First-principles data

Mg<sub>5</sub>HgTl<sub>3</sub>Al (P4mm, no. 99) was studied in GGA-PBE, where its net magnetization equals 0.00 μB/atom.

Within r²SCAN+rVV10, Hg<sub>2</sub>UO<sub>4</sub> (R-3m, no. 166) is found to have a net magnetization of 0.00 μB/atom.